Computed values

* YScNb2O8 (space group P2): PBEsol (remark: doubtful: the cell and its end members may not have kept one structure) excess enthalpy over a mechanical mixture of P2/c ScNbO4 and P2/c YNbO4 25.52 meV/atom